| Formula | Case | Functional | d(Mo–N) of the breaking bond [Å] | MBO(Mo–N) for the breaking bond | d(H–O) of the breaking bond [Å] | MBO(H–O) for the breaking bond | Forming Mo–O bond length [Å] | BO_Mayer(Mo–O) of the forming bond |
|---|---|---|---|---|---|---|---|---|
| the transition state of the gas-phase reaction Mo(N(CH3)2)4 + Si(OH)(NH2)3 → Mo(OSi(NH2)3)(N(CH3)2)3 + HN(CH3)2 | singlet path; second reactant: a molecular model of a silanol on nitride; surface modeled: silicon nitride | ωB97X-D3(BJ) | 2.08 | 0.72 | 1.17 | 0.53 | 2.40 | 0.29 |